Simulation summary

With r²SCAN, we obtain for the complex formed by aluminum substituting for boron and carbon substituting for boron in h-boron nitride (at the measured lattice, charge +1, C1 symmetry, atom: the defect's C, with 3 N as neighbours) a single-atom (Einstein) wavenumber (stiffest axis, with all other atoms held) of 1258 cm-1, a single-atom (Einstein) wavenumber (middle axis, with all other atoms held) of 1165 cm-1 and a single-atom (Einstein) wavenumber (softest axis, with all other atoms held) of 694 cm-1. Calculations on monoclinic (P21/c) HfO2 with Gd on 12.5% of the cation sites and F on 6.25% of the anion sites (stress-free, one quasi-random Hf28Gd4O60F4 cell) with r²SCAN+rVV10 yield a mean static permittivity (at fixed strain) of 16.8, a lowest principal static permittivity (at fixed strain) of 14.3, a middle principal static permittivity (at fixed strain) of 17.6 and a highest principal static permittivity (at fixed strain) of 18.4. Calculations on Cl on Se's site in zinc-blende ZnSe (F-43m) (charge +1, atom: Zn with 3 Se at 2.41 Å and 1 Cl at 2.63 Å, 2.6 Å from the defect) with HSE06 ΔSCF on r²SCAN geometries (remark: such values missed their lab check, which had only other elements) yield a core-level Zn 2p binding-energy shift (relative to the perfect crystal) of 0.74 eV. Calculations on the gas-phase ligand exchange NiCl2 + Al(C2H5)3 → Ni(C2H5)Cl + Al(C2H5)2Cl with PBE0-D3(BJ)//ωB97X-D3(BJ) (remark: not checked against measurements) yield a transition-state enthalpy at 298 K (relative to the separated reactants, singlet path, step 2 of 2) of -93.7 kJ/mol.